We ran r2SCAN meta-GGA on InGaAs<sub>2</sub> covered by a-Nb<sub>0.7</sub>Ti<sub>0.3</sub>O<sub>2.35</sub> (remark: a learned potential made the glass; this method failed its lab check) and found that its density of the dielectric is 3.106 g cm⁻³ and its insulator ε<sub>∞</sub> is 3.547.
We ran r2SCAN meta-GGA on crystalline Ag3Pt on amorphous ZrO2 (remark: a learned potential made the glass; this method failed its lab check) and found that its metal gate effective work function is 4.551 eV.
When tetragonal ZnSnP<sub>2</sub>(110) deposited on tetragonal AlInP<sub>2</sub>(100) [zincblende (110)] is calculated with r2SCAN+rVV10 with dielectric-dependent hybrid r2SCAN band edges (remark: not checked against measurements), the valence band offset of ZnSnP<sub>2</sub> with respect to AlInP<sub>2</sub> is 0.37 eV and the conduction band offset of ZnSnP<sub>2</sub> with respect to AlInP<sub>2</sub> is -0.22 eV.
When tetragonal SrGa<sub>4</sub>(101) on an orthorhombic K<sub>2</sub>PtS<sub>2</sub>(011) substrate is calculated with r2SCAN+rVV10 (remark: this method failed a lab check: work of separation), the work per unit area to separate the interface into two free surfaces is 0.88 J/m2.
When chalcopyrite ZnSnSb<sub>2</sub>(100) deposited on cubic AlSb(100), coincidence cell 2 is calculated with r2SCAN+rVV10 with dielectric-dependent hybrid r2SCAN band edges (remark: not checked against measurements), the valence band offset of ZnSnSb<sub>2</sub> with respect to AlSb is 0.59 eV and the conduction band offset of ZnSnSb<sub>2</sub> with respect to AlSb is -0.77 eV.
When the Ni(111)/HfO<sub>2</sub>(100) (polar orthorhombic hafnia structure) interface is calculated with r2SCAN+rVV10 (remark: this method failed a lab check: a work of adhesion's change between two substrates), the reversible work per unit area to separate the interface into two free surfaces is 1.42 J/m2, the work of adhesion (lesser of the work of separation and twice the metal surface energy) is 1.42 J/m2 and the wetting angle is 115 °.
When InGaAs<sub>2</sub> covered by a-AlGaO<sub>3</sub> is calculated with r2SCAN with hybrid band edges (remark: a learned potential made the glass; this method failed its lab check), the conduction-band offset ΔE<sub>c</sub> (AlGaO<sub>3</sub> relative to InGaAs<sub>2</sub>) is 1.327 eV and the valence-band offset ΔE<sub>v</sub> (hole barrier) is 3.98 eV.
We ran r2SCAN meta-GGA on 6H-SiC(0001) contacted by PdZn and found that its interface energy is 1.71 J/m2.
We ran r2SCAN+rVV10 with HSE06 band edges on monolayer GaGeTe stacked on monolayer BiI<sub>3</sub> and found that its conduction band offset of GaGeTe with respect to BiI<sub>3</sub> is 0.912 eV.
We ran dielectric-dependent PBE0 on GaN covered by a-Al<sub>0.5</sub>B<sub>0.5</sub>O<sub>0.33</sub>N<sub>0.78</sub> (remark: a learned potential made the glass) and found that its calculated insulator band gap is 5.272 eV.
When Si→Se substitution at the MoSi<sub>2</sub>(110)/Si(001) junction interface (1.12×10¹⁴ cm⁻²) is calculated with HSE06 hybrid DFT (remark: an idealized interface; the same calculation in r2SCAN failed its lab check), the Schottky barrier height for electrons is 0.37 eV and the φ<sub>B</sub>,p is 0.78 eV.
When Si(111) contacted by Sc<sub>5</sub>Si<sub>3</sub>, with segregated N is calculated with r2SCAN meta-GGA, the interface energy is -0.57 J/m2.
We ran r2SCAN meta-GGA on crystalline Ti<sub>3</sub>ZrC<sub>4</sub> in contact with a-HfO<sub>2</sub> (remark: a learned potential made the glass) and found that its work function of the metal surface exposed by separating the interface is 4.118 eV and its unrelaxed work of separation is 1.725 J/m2.
When chalcopyrite MgGeAs<sub>2</sub>(110) on a hexagonal LaSeF(10-12) substrate is calculated with r2SCAN+rVV10, the work per unit area to separate the interface into two free surfaces is 0.85 J/m2, the shortest nearest-neighbor distance across the interface is 2.01 angstrom and the interface dipole Δ is 1.61 eV.
We ran r2SCAN+rVV10 on Pt(001) on Ta2O5(110) (B-type pentoxide structure) (remark: this method failed a lab check: a work of adhesion's change between two substrates) and found that its reversible work per unit area to separate the interface into two free surfaces is 1.18 J/m2, its work of adhesion (lesser of the work of separation and twice the metal surface energy) is 1.18 J/m2 and its wetting angle is 122 °.
When LaAl0.75Sc0.25O3/YInO3 on SrTiO3(001) is calculated with a dielectric-dependent hybrid+SOC, the valence band offset of LaAl<sub>0.75</sub>Sc<sub>0.25</sub>O<sub>3</sub> with respect to YInO<sub>3</sub> is -0.179 eV, the calculated band gap of LaAl<sub>0.75</sub>Sc<sub>0.25</sub>O<sub>3</sub> is 6.115 eV and the calculated band gap of YInO<sub>3</sub> is 4.898 eV.
We ran r2SCAN+rVV10 on the Cu(111)/Sr-terminated SrHfO<sub>3</sub>(101) (orthorhombic perovskite type) interface (remark: this method failed a lab check: a work of adhesion's change between two substrates) and found that its reversible work per unit area to separate the interface into two free surfaces is 1.02 J/m2, its work of adhesion (lesser of the work of separation and twice the metal surface energy) is 1.02 J/m2 and its wetting angle is 117 °.
When hexagonal TaB<sub>2</sub>(0001) on a monoclinic LaTaO<sub>4</sub>(100) substrate is calculated with r2SCAN+rVV10 (remark: this method failed a lab check: work of separation), the work per unit area to separate the interface into two free surfaces is 1.62 J/m2.
We ran r2SCAN+rVV10 on I-4 Ni3P(101) on Pnma SrCaSi(100) and found that its shortest nearest-neighbor distance across the interface is 2.30 angstrom and its interface dipole Δ is 2.59 eV.
When tetragonal LaCuOS(001) on an orthorhombic AlInN<sub>2</sub>(100) [wurtzite (11-20)] substrate is calculated with r2SCAN+rVV10, the work per unit area to separate the interface into two free surfaces is 2.42 J/m2, the shortest nearest-neighbor distance across the interface is 1.85 angstrom and the interface dipole Δ is -0.22 eV.
We ran r2SCAN+rVV10 with HSE06 band edges on tetragonal LaCuOSe(100) deposited on PbFCl-type BaHCl(101) and found that its valence band offset of LaCuOSe with respect to BaHCl is 2.22 eV and its conduction band offset of LaCuOSe with respect to BaHCl is 0.41 eV.
We ran r2SCAN with HSE06 band edges on Si(110) contacted by ZrCu<sub>5</sub> (remark: this method failed its lab check) and found that its electron Schottky barrier is 0.45 eV and its hole Schottky barrier is 0.67 eV.
We ran r2SCAN with HSE06 band edges on GaN(10-10) contacted by CuTe (remark: this method failed its lab check) and found that its electron Schottky barrier is 1.17 eV and its hole Schottky barrier is 1.98 eV.
We ran r2SCAN+rVV10 with HSE06 band edges on zinc-blende ZnTe(100) deposited on tetragonal Sr<sub>2</sub>ZnN<sub>2</sub>(001) and found that its valence band offset of ZnTe with respect to Sr<sub>2</sub>ZnN<sub>2</sub> is -0.14 eV and its conduction band offset of ZnTe with respect to Sr<sub>2</sub>ZnN<sub>2</sub> is 0.27 eV.
When the Pd(111)/C-terminated W<sub>2</sub>C(110) (ζ-Fe2N type) interface is calculated with r2SCAN+rVV10, the reversible work per unit area to separate the interface into two free surfaces is 3.62 J/m2, the work of adhesion (lesser of the work of separation and twice the metal surface energy) is 3.62 J/m2 and the interface spacing is 1.81 angstrom.
When monoclinic As<sub>2</sub>Se<sub>3</sub>(010) on a cubic ScNiBi(110) substrate is calculated with r2SCAN+rVV10, the work per unit area to separate the interface into two free surfaces is 1.19 J/m2, the shortest nearest-neighbor distance across the interface is 2.34 angstrom and the interface dipole Δ is 0.70 eV.
We ran r2SCAN+rVV10 with HSE06 band edges on orthorhombic BeSiN<sub>2</sub>(010) deposited on cubic Ca<sub>3</sub>BiN(110) and found that its valence band offset of BeSiN<sub>2</sub> with respect to Ca<sub>3</sub>BiN is -3.53 eV and its conduction band offset of BeSiN<sub>2</sub> with respect to Ca<sub>3</sub>BiN is 2.26 eV.
We ran r2SCAN+rVV10 with HSE06 band edges on wolframite-type NiWO<sub>4</sub>(120) deposited on monoclinic Te<sub>2</sub>O<sub>5</sub>(001) and found that its valence band offset of NiWO<sub>4</sub> with respect to Te<sub>2</sub>O<sub>5</sub> is 0.51 eV and its conduction band offset of NiWO<sub>4</sub> with respect to Te<sub>2</sub>O<sub>5</sub> is 1.06 eV.
When tetragonal CdZnTe<sub>2</sub>(100) [zincblende (110)] on a cubic GaSb(110) substrate is calculated with r2SCAN+rVV10, the reversible work per unit area to separate the interface into two free surfaces is 1.04 J/m2, the distance between the closest film and substrate atoms is 2.60 angstrom and the interface dipole Δ is 0.09 eV.
We ran r2SCAN+rVV10 with HSE06 band edges on monolayer PtTe<sub>2</sub> stacked on monolayer PtSeTe (remark: this method failed a lab check: barrier for holes) and found that its valence band offset of PtSeTe with respect to PtTe<sub>2</sub> is -0.292 eV.
We ran r2SCAN meta-GGA on amorphous Hf0.6Be0.4O1.6 on GaN (remark: a learned potential made the glass) and found that its density of the dielectric is 7.482 g cm⁻³ and its insulator ε<sub>∞</sub> is 3.760.
When α-Ta(110) on a trigonal SnSe<sub>2</sub>(0001) substrate is calculated with r2SCAN+rVV10, the shortest nearest-neighbor distance across the interface is 2.52 angstrom and the interface dipole Δ is -0.59 eV.